Computed values

crystal	symmetry	functional	electron band mass [mₑ]	experiment
Ag2Bi2S3Cl2	P-1	r²SCAN	0.87	-
Ge2SiF8	C2/m	r2SCAN+rVV10	1.60	-
K2WBr6	I4/m	r2SCAN+U+rVV10	1.30	-
ZnO	R3m	r²SCAN	0.20	ZnO (wurtzite, P63mc): electron mass = 0.27 m_e
MgIn2Te2Se2	C2	r2SCAN+rVV10	0.20	-
KFe2PdCl8	C2/m	r2SCAN+U+rVV10	12.00	-
C13H11NSSe	P-1	r2SCAN+rVV10	8.60	-
CuInSe2	I-42m	r2SCAN+rVV10	0.27	CuInSe2 (I-42d): electron mass = 0.09 m_e (approximate)
Cs2ZrBr4Cl2	C2/m	r2SCAN+rVV10	2.80	-
Na3Gd(BO3)2	P2_1/c	r²SCAN	0.76	-
Li4Ho3SbSe8	R-3m	r²SCAN	0.56	-
Li2AcPuSe4	P2/m	r2SCAN+rVV10	10.00	-
Tl3V2Cl7	Cmmm	r2SCAN+U+rVV10	0.67	-
Ni3P2Se8	P-3m1	r2SCAN+rVV10	0.36	-
C12H20Si2	C222_1	r2SCAN+rVV10	2.90	-
TlZnInBr4	P2_1/m	r2SCAN+rVV10	0.54	-